Calculated properties

Q: What does GGA-PBEsol give for MgZrIn6 in P4/mmm?
A: The average DOS within approximately ±0.4 eV of the Fermi level is 0.459 states/eV per atom.

Q: What does PBEsol+SOC give for Rh substituting for Sn in α-Sn in Fd-3m (1 in 32)?
A: The average DOS within approximately ±0.4 eV of the Fermi level is 0.249 states/eV per atom.